Simulation summary

When NbTi5C6 (niobium titanium carbide) (P-3m1) ([0001] axis strained uniaxially by -1.5%) is calculated with PBEsol, the minimum optical phonon frequency ω_min at the Γ point (imaginary modes negative) is 114.1 cm-1.